Relaxed structures from a DFT study of interstitial C at the (101) twin boundary in MnP-type NiSi

They can include metastable forms and reference structures, such as a clean host or a free molecule. Learned potentials proposed many of the starting structures, and made any amorphous part.

A slab (1 C, 112 Ni and 112 Si atoms), relaxed in r2SCAN with the first 40 atoms held:
225
Lattice="6.6893 7.5588 0 -6.6893 7.5588 0 0 0 38.27" pbc="T T F"
Ni -0.835 4.032 16.086
Ni -0.835 11.591 16.086
Ni 2.51 3.987 16.232
Si -2.513 5.596 16.167
Si 0.843 5.596 16.166
Si 4.176 5.596 16.167
Ni 2.51 11.546 16.232
Si 0.843 13.155 16.166
Ni -5.717 7.916 16.297
Ni -2.641 7.917 16.297
Ni 0.972 7.916 16.297
Ni 4.048 7.916 16.297
Ni -2.233 2.606 17.647
Ni 0.563 2.605 17.648
Ni -2.233 10.165 17.647
Ni 0.563 10.163 17.648
Si -0.835 8.24 17.679
Si 5.854 8.24 17.679
Si -4.179 8.942 17.774
Si 2.51 8.942 17.774
Si -4.178 5.164 18.203
Si 2.511 5.164 18.203
Si -0.835 4.461 18.295
Ni -2.232 6.383 18.331
Ni 0.562 6.382 18.329
Ni 4.457 6.383 18.331
Si -0.835 12.02 18.295
Ni 0.562 13.941 18.329
Ni -2.638 4.144 19.686
Ni 0.971 4.143 19.681
Ni -2.638 11.704 19.686
Ni 0.971 11.702 19.681
Si 0.845 1.825 19.814
Ni -4.18 7.777 19.752
Ni 2.509 7.777 19.752
Si -2.514 9.383 19.81
Si 0.845 9.383 19.814
Si 4.175 9.383 19.81
Ni -0.833 7.823 19.89
Ni 5.856 7.823 19.89
Ni -0.836 3.483 6.493
Ni 2.509 3.48 6.497
Si -4.18 5.721 6.549
Si 2.511 5.721 6.549
Ni -5.85 7.279 6.548
Ni -2.512 7.28 6.549
Ni 0.842 7.28 6.548
Ni 4.18 7.279 6.549
Ni -0.836 11.04 6.493
Ni 2.509 11.039 6.497
Si -0.835 5.726 6.551
Si -0.835 13.283 6.551
Si -0.835 1.274 7.085
Si -4.181 8.832 7.094
Si -0.836 8.831 7.086
Si 2.51 8.832 7.095
Si -2.506 3.148 7.88
Si 0.835 3.148 7.88
Si -2.506 10.706 7.88
Si 0.835 10.706 7.88
Si -2.507 6.268 8.539
Si 0.837 6.268 8.538
Si 4.184 6.268 8.539
Si 0.836 13.827 8.539
Ni -0.835 4.717 8.749
Ni 2.51 4.717 8.748
Ni -0.835 12.275 8.749
Ni 2.509 12.276 8.748
Ni 0.831 0.975 8.789
Ni -2.503 8.533 8.788
Ni 0.832 8.533 8.789
Ni 4.187 8.533 8.788
Ni -4.18 6.922 10.15
Ni 2.509 6.922 10.15
Ni -2.508 3.211 10.178
Ni 0.836 3.211 10.178
Ni -0.835 6.919 10.156
Ni 5.854 6.92 10.156
Ni -2.508 10.77 10.178
Ni 0.836 10.77 10.178
Si -0.837 1.619 10.32
Si -4.181 9.183 10.303
Si -0.837 9.178 10.319
Si 2.508 9.183 10.303
Si -0.834 4.714 10.988
Si 2.511 4.719 10.983
Si -0.834 12.272 10.988
Si 2.511 12.278 10.983
Si -5.854 6.638 11.705
Si -2.505 6.638 11.705
Si 0.835 6.638 11.704
Si 4.184 6.638 11.705
Si 0.837 2.176 12.283
Si -2.505 9.734 12.283
Si 0.837 9.735 12.283
Si 4.184 9.734 12.283
Ni -4.18 8.158 12.446
Ni 2.51 8.158 12.445
Ni -0.834 8.156 12.488
Ni 5.856 8.156 12.488
Ni -2.512 4.43 12.551
Ni 0.845 4.431 12.551
Ni -2.512 11.989 12.55
Ni 0.845 11.99 12.551
Ni -0.836 2.787 13.849
Ni -0.836 10.346 13.848
Ni -4.18 10.383 13.854
Ni 2.509 10.383 13.854
Ni -5.858 6.643 13.975
Ni -2.504 6.643 13.975
Ni 0.832 6.643 13.975
Ni 4.186 6.643 13.975
Si -0.836 5.077 14.112
Si -0.836 12.636 14.112
Si -4.18 5.074 14.173
Si 2.51 5.075 14.173
Si -4.18 8.181 14.674
Si 2.51 8.181 14.674
Si -0.835 8.146 14.798
Si 5.854 8.145 14.798
Si 0.834 2.522 15.406
Si -2.506 10.081 15.405
Si 0.834 10.081 15.405
Si 4.183 10.081 15.405
Si -2.505 6.308 20.572
Si 0.831 6.307 20.57
Si 4.184 6.312 20.573
Si 0.837 13.867 20.569
Si -0.834 4.37 21.181
Si -0.834 11.932 21.177
Si 2.508 4.41 21.302
Si 2.508 11.964 21.305
Si -4.174 8.86 21.809
Si 2.504 8.864 21.809
Si -0.829 1.307 21.867
Si -0.841 8.862 21.867
Ni -2.503 2.868 22.005
Ni 0.839 2.869 22.008
Ni -2.504 10.429 22.012
Ni 0.825 10.429 22.007
Ni -4.179 6.608 22.126
Ni -0.837 6.573 22.131
Ni 2.502 6.614 22.119
Ni -0.829 14.136 22.125
Ni -5.83 8.219 23.436
Ni -2.512 8.214 23.443
Ni 0.83 8.218 23.436
Ni 4.178 8.21 23.425
Ni -0.828 4.376 23.493
Ni 2.507 4.366 23.532
Ni -0.829 11.927 23.489
Ni 2.505 11.936 23.534
Si 4.184 5.943 23.655
Si -2.505 5.952 23.687
Si 0.838 5.961 23.694
Si 0.836 13.521 23.693
Si -2.506 2.856 24.266
Si 0.845 2.858 24.281
Si -2.504 10.412 24.281
Si 0.824 10.417 24.281
Si -0.825 0.932 24.979
Si -4.178 8.497 25.023
Si -0.834 8.491 25.019
Si 2.501 8.498 24.983
Si -0.84 5.407 25.642
Si 2.497 5.402 25.639
Si -0.825 12.953 25.626
Si -4.175 5.414 25.655
Ni 4.181 6.986 25.744
Ni -0.834 3.146 25.827
Ni -5.855 6.982 25.819
Ni -2.506 6.993 25.793
Ni 0.836 6.982 25.819
Ni 2.507 10.708 25.833
Ni 2.523 3.143 25.877
Ni -0.849 10.698 25.873
Ni -2.505 4.764 27.206
Ni 0.805 4.782 27.209
Ni 4.184 4.763 27.185
Ni 2.493 8.46 27.238
Ni 5.872 8.46 27.238
Ni 0.87 12.341 27.21
Ni -4.202 8.471 27.283
Ni -0.809 8.47 27.285
Si 0.849 2.505 27.422
Si 0.825 10.065 27.422
Si 4.182 10.067 27.394
Si -2.506 10.073 27.523
Si 4.183 6.902 27.96
Si -2.506 6.957 28.057
Si -5.897 6.968 28.153
Si 0.882 6.966 28.153
Si -4.156 5.063 28.845
Si -0.857 5.062 28.845
Si 2.492 5.05 28.791
Si -0.816 12.612 28.79
Si -0.912 1.988 29.244
Si 2.586 9.547 29.243
Si -4.254 9.482 29.449
Ni 0.807 3.525 29.461
Si -0.759 9.481 29.454
C -2.506 10.248 29.472
Ni 0.868 11.084 29.461
Ni -2.508 3.556 29.572
Ni -4.139 7.224 29.618
Ni -0.876 7.224 29.619
Ni 2.756 7.262 29.645
Ni 5.608 7.263 29.645
Ni -2.51 8.678 30.831
Ni 2.235 5.107 31.027
Ni -0.394 5.172 31.047
Ni -0.562 12.671 31.025
Ni 2.062 12.731 31.046
Si -5.979 7.066 31.133
Si 0.966 7.062 31.132
Si -2.506 11.202 31.104
Si -2.508 6.376 31.177
Ni -0.366 1.612 31.284
Ni 2.031 9.171 31.279
Si 4.18 6.185 31.414
Si 4.177 8.563 31.366
Ni -4.705 8.87 31.573
Ni -0.318 8.856 31.578
Si 1.063 3.354 31.748
Si 0.587 10.906 31.743

A slab (112 Ni and 112 Si atoms), relaxed in r2SCAN with the first 40 atoms held:
224
Lattice="6.6893 7.5588 0 -6.6893 7.5588 0 0 0 38.27" pbc="T T F"
Ni -0.835 4.032 16.086
Ni -0.835 11.591 16.086
Ni 2.51 3.987 16.232
Si -2.513 5.596 16.167
Si 0.843 5.596 16.166
Si 4.176 5.596 16.167
Ni 2.51 11.546 16.232
Si 0.843 13.155 16.166
Ni -5.717 7.916 16.297
Ni -2.641 7.917 16.297
Ni 0.972 7.916 16.297
Ni 4.048 7.916 16.297
Ni -2.233 2.606 17.647
Ni 0.563 2.605 17.648
Ni -2.233 10.165 17.647
Ni 0.563 10.163 17.648
Si -0.835 8.24 17.679
Si 5.854 8.24 17.679
Si -4.179 8.942 17.774
Si 2.51 8.942 17.774
Si -4.178 5.164 18.203
Si 2.511 5.164 18.203
Si -0.835 4.461 18.295
Ni -2.232 6.383 18.331
Ni 0.562 6.382 18.329
Ni 4.457 6.383 18.331
Si -0.835 12.02 18.295
Ni 0.562 13.941 18.329
Ni -2.638 4.144 19.686
Ni 0.971 4.143 19.681
Ni -2.638 11.704 19.686
Ni 0.971 11.702 19.681
Si 0.845 1.825 19.814
Ni -4.18 7.777 19.752
Ni 2.509 7.777 19.752
Si -2.514 9.383 19.81
Si 0.845 9.383 19.814
Si 4.175 9.383 19.81
Ni -0.833 7.823 19.89
Ni 5.856 7.823 19.89
Ni -0.835 3.482 6.493
Ni 2.509 3.48 6.497
Si -4.18 5.72 6.549
Si 2.51 5.721 6.549
Ni -5.849 7.279 6.548
Ni -2.511 7.279 6.549
Ni 0.841 7.279 6.548
Ni 4.179 7.279 6.549
Ni -0.836 11.041 6.493
Ni 2.509 11.039 6.497
Si -0.835 5.725 6.551
Si -0.835 13.283 6.551
Si -0.835 1.273 7.086
Si -4.181 8.832 7.094
Si -0.836 8.832 7.086
Si 2.509 8.832 7.095
Si -2.506 3.148 7.88
Si 0.835 3.147 7.88
Si -2.506 10.706 7.88
Si 0.835 10.706 7.88
Si -2.506 6.267 8.539
Si 0.837 6.268 8.539
Si 4.183 6.267 8.539
Si 0.837 13.826 8.538
Ni -0.835 4.716 8.749
Ni 2.51 4.717 8.748
Ni -0.835 12.275 8.749
Ni 2.509 12.275 8.748
Ni 0.831 0.974 8.788
Ni -2.502 8.533 8.788
Ni 0.831 8.533 8.788
Ni 4.187 8.533 8.788
Ni -4.18 6.922 10.15
Ni 2.509 6.922 10.15
Ni -2.508 3.211 10.178
Ni 0.836 3.211 10.178
Ni -0.835 6.919 10.156
Ni 5.854 6.919 10.156
Ni -2.508 10.769 10.178
Ni 0.836 10.769 10.178
Si -0.837 1.619 10.32
Si -4.181 9.183 10.303
Si -0.837 9.177 10.32
Si 2.508 9.183 10.303
Si -0.834 4.713 10.988
Si 2.511 4.719 10.983
Si -0.834 12.272 10.988
Si 2.511 12.278 10.983
Si -5.854 6.637 11.704
Si -2.505 6.638 11.705
Si 0.835 6.637 11.704
Si 4.184 6.638 11.705
Si 0.837 2.176 12.283
Si -2.505 9.734 12.283
Si 0.837 9.735 12.283
Si 4.184 9.734 12.283
Ni -4.179 8.157 12.446
Ni 2.51 8.157 12.445
Ni -0.834 8.155 12.488
Ni 5.856 8.155 12.488
Ni -2.512 4.43 12.55
Ni 0.845 4.431 12.551
Ni -2.512 11.989 12.551
Ni 0.845 11.99 12.551
Ni -0.836 2.787 13.848
Ni -0.836 10.346 13.848
Ni -4.181 10.383 13.854
Ni 2.509 10.383 13.854
Ni -5.858 6.643 13.975
Ni -2.504 6.643 13.975
Ni 0.832 6.643 13.975
Ni 4.186 6.643 13.975
Si -0.836 5.077 14.112
Si -0.836 12.636 14.112
Si -4.18 5.074 14.173
Si 2.51 5.074 14.173
Si -4.18 8.181 14.674
Si 2.51 8.181 14.674
Si -0.835 8.145 14.798
Si 5.854 8.145 14.798
Si 0.834 2.522 15.406
Si -2.506 10.08 15.405
Si 0.834 10.081 15.405
Si 4.183 10.08 15.405
Si -2.506 6.312 20.573
Si 0.834 6.308 20.57
Si 4.186 6.309 20.573
Si 0.834 13.867 20.569
Si -0.835 4.376 21.18
Si -0.832 11.931 21.179
Si 2.508 4.407 21.303
Si 2.509 11.973 21.304
Si -4.18 8.868 21.808
Si 2.511 8.86 21.808
Si -0.837 1.305 21.867
Si -0.834 8.868 21.866
Ni -2.505 2.872 22.005
Ni 0.829 2.873 22.004
Ni -2.502 10.43 22.01
Ni 0.836 10.431 22.003
Ni -4.184 6.617 22.126
Ni -0.834 6.581 22.13
Ni 2.507 6.61 22.124
Ni -0.831 14.134 22.129
Ni -5.848 8.227 23.435
Ni -2.514 8.227 23.438
Ni 0.85 8.223 23.436
Ni 4.176 8.211 23.435
Ni -0.836 4.387 23.492
Ni 2.502 4.375 23.533
Ni -0.824 11.934 23.492
Ni 2.509 11.947 23.535
Si 4.185 5.945 23.668
Si -2.505 5.965 23.677
Si 0.837 5.967 23.696
Si 0.835 13.53 23.701
Si -2.51 2.86 24.265
Si 0.811 2.866 24.273
Si -2.504 10.429 24.282
Si 0.858 10.422 24.271
Si -4.191 8.508 25.003
Si -0.822 8.5 24.99
Si 2.513 8.506 25.01
Si 5.854 8.501 25
Si -0.839 5.418 25.648
Si -0.814 12.962 25.641
Si -4.182 5.43 25.655
Si 2.497 5.41 25.653
Ni -0.865 3.156 25.841
Ni 2.48 3.16 25.833
Ni -5.868 6.994 25.828
Ni -2.507 7.013 25.772
Ni 0.849 6.992 25.821
Ni 4.184 6.983 25.762
Ni -0.802 10.714 25.831
Ni 2.529 10.719 25.853
Ni -2.52 4.784 27.211
Ni 0.809 4.788 27.22
Ni 4.197 4.754 27.194
Ni -0.798 8.491 27.241
Ni 0.884 12.356 27.244
Ni -4.216 8.499 27.252
Ni 2.526 8.467 27.275
Ni 5.835 8.463 27.267
Si -2.508 10.078 27.349
Si 0.801 2.505 27.421
Si 0.87 10.068 27.432
Si 4.182 10.087 27.475
Si 4.188 6.899 27.99
Si -2.507 6.969 28.01
Si -5.886 7.004 28.18
Si 0.888 6.979 28.165
Si 2.536 4.971 28.816
Si -0.843 5.091 28.826
Si -0.845 12.577 28.819
Si -4.168 5.099 28.87
Si -0.884 1.975 29.331
Si 2.567 9.543 29.345
Si -0.998 9.587 29.275
Si -3.96 9.678 29.29
Ni 0.853 3.502 29.472
Ni 0.793 11.062 29.492
Ni -2.495 3.589 29.57
Ni -0.916 7.322 29.583
Ni -4.071 7.363 29.602
Ni 2.751 7.203 29.666
Ni 5.619 7.218 29.682
Ni -2.497 8.905 30.865
Ni 2.025 5.085 31.023
Ni -4.546 5.306 31.049
Ni -0.533 5.267 31.018
Ni -0.403 12.712 31.048
Si -2.516 6.425 31.093
Si 0.888 7.09 31.091
Si -5.853 7.224 31.098
Ni -4.838 9.293 31.247
Ni -0.142 9.13 31.286
Ni -0.497 1.514 31.404
Si 4.131 5.794 31.36
Ni 2.173 9.024 31.402
Si 4.195 8.154 31.504
Si -1.589 10.864 31.567
Si 0.543 3.48 31.826
Si 1.054 11.011 31.839

A slab (1 C, 112 Ni and 112 Si atoms), relaxed in r2SCAN with the first 40 atoms held:
225
Lattice="6.6893 7.5588 0 -6.6893 7.5588 0 0 0 38.27" pbc="T T F"
Ni -0.835 4.032 16.086
Ni -0.835 11.591 16.086
Ni 2.51 3.987 16.232
Si -2.513 5.596 16.167
Si 0.843 5.596 16.166
Si 4.176 5.596 16.167
Ni 2.51 11.546 16.232
Si 0.843 13.155 16.166
Ni -5.717 7.916 16.297
Ni -2.641 7.917 16.297
Ni 0.972 7.916 16.297
Ni 4.048 7.916 16.297
Ni -2.233 2.606 17.647
Ni 0.563 2.605 17.648
Ni -2.233 10.165 17.647
Ni 0.563 10.163 17.648
Si -0.835 8.24 17.679
Si 5.854 8.24 17.679
Si -4.179 8.942 17.774
Si 2.51 8.942 17.774
Si -4.178 5.164 18.203
Si 2.511 5.164 18.203
Si -0.835 4.461 18.295
Ni -2.232 6.383 18.331
Ni 0.562 6.382 18.329
Ni 4.457 6.383 18.331
Si -0.835 12.02 18.295
Ni 0.562 13.941 18.329
Ni -2.638 4.144 19.686
Ni 0.971 4.143 19.681
Ni -2.638 11.704 19.686
Ni 0.971 11.702 19.681
Si 0.845 1.825 19.814
Ni -4.18 7.777 19.752
Ni 2.509 7.777 19.752
Si -2.514 9.383 19.81
Si 0.845 9.383 19.814
Si 4.175 9.383 19.81
Ni -0.833 7.823 19.89
Ni 5.856 7.823 19.89
Si 1.966 5.627 6.254
Si -0.267 13.174 6.254
Ni 2.521 3.513 6.446
Ni -0.836 11.06 6.442
Ni -0.856 3.329 6.471
Si -4.078 5.577 6.524
Si -0.946 5.604 6.537
Ni 2.524 10.872 6.471
Ni -2.537 7.242 6.56
Ni -5.607 7.312 6.554
Ni 0.618 7.318 6.552
Ni 4.193 5.457 6.703
Si -0.894 1.014 6.836
Si 2.589 8.565 6.83
C 4.193 7.578 7.081
Si -4.099 8.912 7.129
Si -0.924 8.893 7.125
Si 0.855 3.16 7.843
Si 0.818 10.705 7.85
Si -2.51 3.105 7.883
Si -2.502 10.765 7.861
Si 0.798 6.286 8.54
Si 0.874 13.844 8.546
Si -2.512 6.253 8.573
Ni -0.848 4.674 8.739
Ni 2.491 4.782 8.707
Si 4.187 6.358 8.681
Ni 2.519 12.228 8.742
Ni -0.811 12.333 8.711
Ni 0.837 0.992 8.753
Ni -2.505 8.532 8.82
Ni 0.82 8.547 8.761
Ni 4.193 8.579 8.888
Ni 0.84 3.207 10.149
Ni -2.507 3.176 10.191
Ni -4.172 6.909 10.162
Ni -0.847 6.905 10.167
Ni 2.465 6.933 10.159
Ni 5.899 6.93 10.168
Ni -2.509 10.784 10.16
Ni 0.832 10.762 10.153
Si -0.8 1.622 10.332
Si -4.187 9.18 10.295
Si -0.833 9.174 10.311
Si 2.476 9.184 10.312
Si 2.504 4.721 10.947
Si -0.833 4.697 10.986
Si -0.829 12.273 10.955
Si 2.508 12.261 10.984
Si -5.83 6.621 11.725
Si -2.506 6.615 11.719
Si 0.811 6.624 11.721
Si 4.184 6.652 11.692
Si 0.852 2.18 12.279
Si -2.506 9.749 12.271
Si 0.822 9.736 12.279
Si 4.184 9.713 12.3
Ni 2.493 8.149 12.444
Ni -4.166 8.159 12.446
Ni 5.873 8.148 12.485
Ni -0.848 8.157 12.489
Ni -2.514 12.004 12.528
Ni -2.511 4.409 12.551
Ni 0.855 4.428 12.552
Ni 0.834 11.985 12.553
Ni -0.829 2.782 13.848
Ni -0.842 10.349 13.847
Ni -4.174 10.386 13.853
Ni 2.502 10.377 13.853
Ni -5.852 6.644 13.985
Ni -2.504 6.641 13.983
Ni 0.824 6.645 13.983
Ni 4.185 6.644 13.966
Si -0.836 5.07 14.107
Si -0.84 12.639 14.11
Si -4.179 5.068 14.169
Si 2.511 5.078 14.171
Si -4.178 8.186 14.675
Si 2.509 8.178 14.673
Si -0.838 8.15 14.8
Si 5.855 8.143 14.798
Si 0.836 2.522 15.405
Si -2.506 10.082 15.407
Si 0.832 10.081 15.405
Si 4.183 10.079 15.401
Si -2.504 6.31 20.572
Si 0.833 6.307 20.57
Si 4.185 6.311 20.572
Si 0.834 13.866 20.57
Si -0.834 4.372 21.179
Si -0.833 11.931 21.179
Si 2.508 4.408 21.303
Si 2.508 11.967 21.303
Si -4.179 8.863 21.811
Si 2.51 8.863 21.81
Si -0.835 1.306 21.868
Si -0.835 8.864 21.868
Ni -2.503 2.869 22.011
Ni 0.832 2.87 22.005
Ni -2.503 10.428 22.01
Ni 0.832 10.429 22.005
Ni -4.183 6.613 22.124
Ni -0.833 6.577 22.129
Ni 2.506 6.613 22.124
Ni -0.833 14.136 22.129
Ni -5.845 8.218 23.445
Ni -2.512 8.217 23.44
Ni 0.844 8.219 23.445
Ni 4.177 8.217 23.44
Ni -0.828 4.377 23.491
Ni 2.505 4.378 23.532
Ni -0.828 11.936 23.491
Ni 2.506 11.937 23.532
Si -2.504 5.951 23.67
Si 0.837 5.967 23.693
Si 4.185 5.951 23.67
Si 0.837 13.525 23.693
Si -2.505 2.861 24.277
Si 0.835 2.862 24.275
Si -2.505 10.42 24.276
Si 0.835 10.42 24.275
Si -0.827 0.939 25.007
Si -4.185 8.504 25.013
Si -0.828 8.498 25.008
Si 2.504 8.504 25.012
Si -4.187 5.414 25.647
Si -0.829 5.406 25.634
Si 2.502 5.414 25.647
Si -0.829 12.965 25.634
Ni -0.836 3.151 25.84
Ni 2.51 3.154 25.846
Ni -5.854 6.988 25.84
Ni -2.507 6.994 25.76
Ni 0.835 6.988 25.84
Ni 4.183 6.994 25.76
Ni -0.836 10.71 25.84
Ni 2.51 10.713 25.845
Ni -2.504 4.741 27.18
Ni 4.185 4.741 27.18
Ni 0.838 4.795 27.216
Ni 0.838 12.354 27.216
Ni -4.192 8.473 27.279
Ni -0.82 8.473 27.279
Ni 2.497 8.473 27.279
Ni 5.87 8.473 27.278
Si 0.838 2.508 27.408
Si -2.507 10.057 27.447
Si 0.838 10.067 27.408
Si 4.183 10.057 27.446
Si -2.505 6.924 27.984
Si 4.184 6.924 27.983
Si -5.851 6.981 28.201
Si 0.838 6.981 28.202
Si -4.16 5.039 28.792
Si -0.852 5.038 28.793
Si 2.529 5.038 28.791
Si -0.851 12.597 28.793
Si -0.846 1.982 29.345
Si -0.845 9.541 29.347
Si -4.17 9.54 29.352
Si 2.52 9.54 29.35
Ni 0.838 3.505 29.451
Ni 0.839 11.064 29.451
Ni -2.508 3.543 29.62
Ni -2.508 11.102 29.62
Ni -3.929 7.231 29.696
Ni -1.084 7.232 29.696
Ni 2.761 7.231 29.695
Ni 5.605 7.232 29.696
Ni -0.412 5.069 30.998
Ni 2.091 5.071 30.996
Si -2.505 5.747 30.988
Si 4.184 5.747 30.989
Ni -0.412 12.628 30.997
Ni 2.091 12.63 30.997
Si -5.852 7.017 31.053
Si 0.839 7.017 31.053
Si -2.503 8.932 31.169
Si 4.186 8.93 31.169
Ni -0.338 1.403 31.42
Ni -4.667 8.954 31.431
Ni -0.339 8.959 31.423
Ni 2.022 8.955 31.429
Si 0.847 3.299 31.797
Si 0.843 10.857 31.797

A slab (112 Ni and 112 Si atoms), relaxed in r2SCAN with the first 40 atoms held:
224
Lattice="6.6893 7.5588 0 -6.6893 7.5588 0 0 0 38.27" pbc="T T F"
Ni -0.835 4.032 16.086
Ni -0.835 11.591 16.086
Ni 2.51 3.987 16.232
Si -2.513 5.596 16.167
Si 0.843 5.596 16.166
Si 4.176 5.596 16.167
Ni 2.51 11.546 16.232
Si 0.843 13.155 16.166
Ni -5.717 7.916 16.297
Ni -2.641 7.917 16.297
Ni 0.972 7.916 16.297
Ni 4.048 7.916 16.297
Ni -2.233 2.606 17.647
Ni 0.563 2.605 17.648
Ni -2.233 10.165 17.647
Ni 0.563 10.163 17.648
Si -0.835 8.24 17.679
Si 5.854 8.24 17.679
Si -4.179 8.942 17.774
Si 2.51 8.942 17.774
Si -4.178 5.164 18.203
Si 2.511 5.164 18.203
Si -0.835 4.461 18.295
Ni -2.232 6.383 18.331
Ni 0.562 6.382 18.329
Ni 4.457 6.383 18.331
Si -0.835 12.02 18.295
Ni 0.562 13.941 18.329
Ni -2.638 4.144 19.686
Ni 0.971 4.143 19.681
Ni -2.638 11.704 19.686
Ni 0.971 11.702 19.681
Si 0.845 1.825 19.814
Ni -4.18 7.777 19.752
Ni 2.509 7.777 19.752
Si -2.514 9.383 19.81
Si 0.845 9.383 19.814
Si 4.175 9.383 19.81
Ni -0.833 7.823 19.89
Ni 5.856 7.823 19.89
Si 2.079 5.64 6.339
Si -0.37 13.18 6.333
Ni 2.42 3.44 6.437
Ni -0.736 10.983 6.432
Ni -0.779 3.422 6.476
Si -4.143 5.64 6.518
Si -0.883 5.665 6.53
Ni -2.534 7.245 6.546
Ni 2.445 10.965 6.48
Ni -5.71 7.314 6.582
Ni 0.715 7.317 6.583
Ni 4.196 5.122 6.75
Si -0.737 1.214 7.134
Si -0.893 8.839 7.112
Si -4.132 8.859 7.118
Si 2.425 8.763 7.155
Si -2.508 3.083 7.799
Si -2.502 10.674 7.824
Si 0.845 3.149 7.915
Si 0.824 10.693 7.921
Si 4.188 6.39 8.518
Si 0.788 6.248 8.566
Si -2.512 6.266 8.553
Si 0.885 13.809 8.569
Ni -4.132 4.674 8.747
Ni -0.888 4.678 8.746
Ni 2.511 4.755 8.71
Ni -0.828 12.308 8.713
Ni -5.786 8.525 8.826
Ni -2.505 8.526 8.808
Ni 0.758 8.519 8.831
Ni 4.193 8.551 8.755
Ni 2.493 6.935 10.134
Ni 5.872 6.934 10.141
Ni -2.509 3.174 10.162
Ni 0.846 3.211 10.187
Ni -4.163 6.912 10.168
Ni -0.855 6.908 10.174
Ni -2.507 10.776 10.155
Ni 0.826 10.766 10.191
Si -0.818 1.622 10.32
Si -4.161 9.186 10.34
Si 2.492 9.183 10.303
Si -0.857 9.178 10.357
Si 2.523 4.73 10.943
Si -0.845 12.284 10.95
Si -0.842 4.697 10.988
Si 2.517 12.262 10.984
Si -5.848 6.633 11.706
Si -2.507 6.617 11.728
Si 0.829 6.635 11.704
Si 4.185 6.642 11.683
Si 0.843 2.176 12.295
Si -2.506 9.745 12.285
Si 0.831 9.732 12.296
Si 4.184 9.723 12.274
Ni 2.506 8.15 12.44
Ni 0.86 4.436 12.542
Ni 5.861 8.15 12.481
Ni -4.173 8.153 12.457
Ni -0.842 8.151 12.5
Ni -2.513 11.999 12.537
Ni 0.83 11.992 12.543
Ni -2.512 4.412 12.556
Ni -0.837 2.784 13.845
Ni -0.84 10.347 13.852
Ni -4.176 10.385 13.857
Ni 2.51 10.38 13.85
Ni -5.859 6.642 13.976
Ni -2.504 6.641 13.988
Ni 0.832 6.643 13.975
Ni 4.186 6.643 13.964
Si -0.831 5.073 14.107
Si -0.84 12.637 14.11
Si -4.183 5.07 14.169
Si 2.514 5.077 14.171
Si -4.18 8.183 14.68
Si 2.511 8.178 14.671
Si -0.834 8.146 14.806
Si 5.853 8.143 14.796
Si 0.833 2.522 15.405
Si -2.506 10.082 15.409
Si 0.836 10.081 15.405
Si 4.183 10.079 15.404
Si -2.505 6.31 20.572
Si 0.833 6.307 20.57
Si 4.184 6.311 20.572
Si 0.833 13.866 20.57
Si -0.834 4.372 21.178
Si -0.834 11.931 21.178
Si 2.508 4.409 21.302
Si 2.508 11.967 21.302
Si -4.18 8.863 21.81
Si 2.509 8.863 21.81
Si -0.835 1.306 21.867
Si -0.835 8.865 21.867
Ni -2.504 2.869 22.01
Ni 0.832 2.871 22.005
Ni -2.504 10.428 22.009
Ni 0.832 10.429 22.004
Ni -4.183 6.613 22.123
Ni -0.834 6.577 22.128
Ni 2.506 6.613 22.123
Ni -0.834 14.136 22.128
Ni -5.846 8.218 23.443
Ni -2.512 8.217 23.439
Ni 0.844 8.218 23.443
Ni 4.177 8.217 23.438
Ni -0.828 4.377 23.49
Ni 2.505 4.378 23.531
Ni -0.828 11.936 23.489
Ni 2.505 11.937 23.531
Si -2.505 5.951 23.669
Si 0.837 5.966 23.692
Si 4.184 5.951 23.668
Si 0.837 13.525 23.691
Si -2.506 2.861 24.275
Si 0.835 2.861 24.274
Si -2.506 10.42 24.275
Si 0.835 10.42 24.274
Si -0.828 0.939 25.005
Si -4.185 8.504 25.011
Si -0.828 8.498 25.005
Si 2.504 8.504 25.01
Si -4.188 5.414 25.646
Si -0.829 5.406 25.632
Si 2.501 5.414 25.646
Si -0.829 12.965 25.632
Ni -0.837 3.151 25.838
Ni 2.509 3.155 25.844
Ni -5.855 6.988 25.838
Ni -2.508 6.995 25.758
Ni 0.834 6.988 25.839
Ni 4.182 6.995 25.758
Ni -0.837 10.71 25.838
Ni 2.509 10.713 25.843
Ni -2.505 4.741 27.177
Ni 4.184 4.741 27.177
Ni 0.837 4.795 27.214
Ni 0.837 12.354 27.214
Ni -4.193 8.473 27.277
Ni -0.821 8.473 27.276
Ni 2.496 8.473 27.277
Ni 5.869 8.473 27.276
Si 0.837 2.508 27.406
Si -2.508 10.057 27.444
Si 0.837 10.067 27.406
Si 4.182 10.057 27.443
Si -2.506 6.924 27.981
Si 4.183 6.924 27.981
Si -5.852 6.981 28.199
Si 0.837 6.981 28.199
Si -4.161 5.039 28.789
Si -0.852 5.039 28.791
Si 2.528 5.039 28.789
Si -0.852 12.597 28.791
Si -0.847 1.983 29.341
Si -4.171 9.54 29.349
Si -0.846 9.542 29.342
Si 2.519 9.54 29.348
Ni 0.837 3.505 29.448
Ni 0.838 11.064 29.448
Ni -2.509 3.544 29.618
Ni -2.509 11.102 29.618
Ni -3.93 7.232 29.693
Ni -1.085 7.233 29.694
Ni 2.76 7.232 29.693
Ni 5.604 7.233 29.693
Ni -0.412 5.07 30.995
Ni 2.09 5.072 30.993
Si -2.506 5.747 30.985
Si 4.183 5.747 30.986
Ni -0.413 12.629 30.995
Ni 2.09 12.631 30.994
Si -5.852 7.018 31.051
Si 0.838 7.018 31.051
Si -2.504 8.932 31.166
Si 4.185 8.931 31.166
Ni -0.339 1.404 31.417
Ni -4.668 8.955 31.428
Ni -0.339 8.962 31.418
Ni 2.022 8.956 31.426
Si 0.846 3.3 31.796
Si 0.844 10.859 31.796
